compound & space group & theory & result \\
\hline
EuKO$_{6}$RaW & F$\bar{4}$3m & r2SCAN & abs(m$_{spin}$) on Eu (SOC) 5.90 μB; net spin magnetic moment including spin–orbit interaction 5.97 μB per formula unit \\
SrRhPdSb2 & P4/nmm & r2SCAN & abs(m$_{spin}$) on Rh (SOC) 0.37 μB \\
O$_{3}$RaTc & P6$_{3}$/mmc & r2SCAN & abs(m$_{spin}$) on Tc (SOC) 1.43 μB \\
Br$_{6}$Cs$_{2}$CuHg & I4/mmm & r2SCAN+U+rVV10 & abs(m$_{spin}$) on Cu (SOC) 0.41 μB \\
F$_{6}$Fr$_{2}$GdRb & Fm$\bar{3}$m & r2SCAN & abs(m$_{spin}$) on Gd (SOC) 6.80 μB; net spin magnetic moment including spin–orbit interaction 6.97 μB per formula unit \\
Na4CeAc3S8 & R-3m & r2SCAN+rVV10 & abs(m$_{spin}$) on Ce (SOC) 0.99 μB; net spin magnetic moment including spin–orbit interaction 0.99 μB per formula unit \\
Sc6BBi2 & Fm-3m & r2SCAN & abs(m$_{spin}$) on Sc (SOC) 0.32 μB; abs(m$_{spin}$) on B (SOC) 0.15 μB; net spin magnetic moment including spin–orbit interaction 4.17 μB per formula unit \\
Bi$_{2}$Ge$_{2}$Sr$_{5}$ & Cmce & r2SCAN+rVV10 & abs(m$_{spin}$) on Ge (SOC) 0.14 μB \\